PBEsol run on A15 Mo3Pt (#223), neutral Pt vacancy defect, 32-atom cell, Pt-rich finished: formation enthalpy = 3.6 eV
PET-OMat-S (machine-learned potential) run on fluorite-type PtGa2, neutral Pt self-interstitial, 24-atom cell, Pt-rich finished: formation enthalpy = -0.5 eV
PBEsol run on SrCdZnAs2 (#156), neutral As on the Cd site, 45-atom cell, from the pure elements (remark: doubtful) finished: formation enthalpy = 1.6 eV
PBEsol run on Mg3Zn5O8 (#8), neutral Mg on the Zn site (site 2 of 4), 32-atom cell, from the pure elements (remark: doubtful: it includes the strain energy of another functional's geometry) finished: formation enthalpy = -2.3 eV
PBE run on GaAlSb2 (#12), neutral Al vacancy defect, 32-atom cell, from the pure elements (remark: doubtful) finished: formation enthalpy = 0.4 eV
PBEsol run on beta-niobium subnitride (#162), neutral N vacancy defect (site 1 of 2), 27-atom cell, Nb-rich finished: formation enthalpy = 0.5 eV
PBEsol run on Hg2ZnSTe2 (#44), neutral Zn vacancy defect, 30-atom cell, from the pure elements (remark: doubtful) finished: formation enthalpy = 2.0 eV
r²SCAN+D3(BJ)-ATM+SOC run on TaW7N8 (#6), neutral N vacancy defect (site 8 of 8), 32-atom cell, from the pure elements (remark: doubtful: it includes the strain energy of another functional's geometry) finished: formation enthalpy = 0.6 eV
PBE run on hafnium zirconate (#7), neutral Li interstitial defect, 24-atom cell, from the pure elements finished: formation enthalpy = 1.1 eV
PET-MAD-S 1.6 (machine-learned potential) run on LiMg2Pt (R-3m), neutral Mg-on-Pt antisite, under +2% of biaxial strain in the (111) plane, 32-atom cell, from the pure elements finished: formation enthalpy = 2.9 eV
PBEsol run on HgZnO2 (#160), neutral Hg vacancy defect, 28-atom cell, from the pure elements finished: formation enthalpy = 2.7 eV
PBEsol+D3(BJ) run on Ga2AlPAs2 (#156), neutral Ga on the As site (next to 4 Ga), 24-atom cell, from the pure elements (remark: doubtful: it includes the strain energy of another functional's geometry) finished: formation enthalpy = 1.7 eV
PET-OMat-S (machine-learned potential) run on Sc3Al2N5 (#166), neutral Al vacancy defect, 40-atom cell, from the pure elements finished: formation enthalpy = 7.9 eV
MACE-MPA-0 (machine-learned potential) run on Ta2Nb2C3 (#160), neutral Nb vacancy defect (6-fold site), 28-atom cell, from the pure elements finished: formation enthalpy = 4.4 eV
PBE run on lanthanum diantimonide (#64), neutral H interstitial defect, 24-atom cell, Sb-rich (remark: doubtful) finished: formation enthalpy = 0.2 eV
PET-MAD-S 1.6 (machine-learned potential) run on NbSiC2 (#186), neutral C vacancy defect (4-fold site), 32-atom cell, from the pure elements finished: formation enthalpy = 0.6 eV
MACE-MPA-0 (machine-learned potential) run on GeSi2N4 (Cc), neutral Ge-on-Si antisite (site 1 of 2), 28-atom cell, from the pure elements finished: formation enthalpy = 2.3 eV
r2SCAN run on Cu2ZnGeSe4 (I-4), neutral Se interstitial, 32-atom cell, from the pure elements (remark: doubtful: it includes the strain energy of another functional's geometry) finished: formation enthalpy = 3.3 eV
PBE run on Nb4Se7Te (P3m1), neutral Te-on-Se antisite (site 2 of 7), 36-atom cell, from the pure elements (remark: doubtful: it includes the strain energy of another functional's geometry) finished: formation enthalpy = 0.9 eV
PBE+D3(BJ) run on NbSnS3Se (P3m1), neutral Se vacancy, 24-atom cell, from the pure elements finished: formation enthalpy = 2.2 eV
MACE-MPA-0 (machine-learned potential) run on silver antimony ditelluride (#166), neutral Li interstitial defect, 28-atom cell, from the pure elements finished: formation enthalpy = -0.8 eV
PBE+D3(BJ) run on cubic barium metastannate, neutral Sn vacancy defect, 40-atom cell, from the pure elements (remark: doubtful: it includes the strain energy of another functional's geometry) finished: formation enthalpy = 9.9 eV
PBEsol run on HfSnTe4 (I-4), neutral Hf vacancy, under -1.2% of biaxial strain in the (001) plane, 30-atom cell, from the pure elements (remark: doubtful: it includes the strain energy of another functional's geometry) finished: formation enthalpy = 2.0 eV
LDA run on TiMoSSe3 (#156), neutral S vacancy defect, 24-atom cell, from the pure elements (remark: doubtful: it includes the strain energy of another functional's geometry) finished: formation enthalpy = 4.0 eV
WC run on NbMoAl10 (#149), neutral Al vacancy defect (site 5 of 5), 36-atom cell, from the pure elements (remark: doubtful: it includes the strain energy of another functional's geometry) finished: formation enthalpy = 2.3 eV
PBE run on magnesium metasilicate (#155), neutral Mg vacancy defect, 40-atom cell, from the pure elements finished: formation enthalpy = 7.5 eV
PBEsol run on Mn5Fe3 (#139), neutral Mn vacancy defect (next to 4 Fe and 8 Mn), 32-atom cell, Mn-rich (remark: doubtful) finished: formation enthalpy = 2.6 eV
MACE-MPA-0 (machine-learned potential) run on B6P5N (#8), neutral P vacancy defect (site 3 of 3), 36-atom cell, from the pure elements finished: formation enthalpy = 3.2 eV
r²SCAN+rVV10 run on Mg4CdZnO6 (#10), neutral Mg vacancy defect (site 2 of 2), 24-atom cell, from the pure elements (remark: doubtful: it includes the strain energy of another functional's geometry) finished: formation enthalpy = 8.2 eV
MACE-MPA-0 (machine-learned potential) run on KBa4Sb3O (#140), neutral O vacancy defect, 36-atom cell, from the pure elements finished: formation enthalpy = 5.3 eV
TPSS run on AlB2-type titanium diboride, neutral B vacancy defect, 24-atom cell, Ti-rich (remark: doubtful: it includes the strain energy of another functional's geometry) finished: formation enthalpy = 2.0 eV
PBEsol run on YSc2Al2N5 (#160), neutral Al vacancy defect (site 1 of 2), 40-atom cell, from the pure elements finished: formation enthalpy = 7.8 eV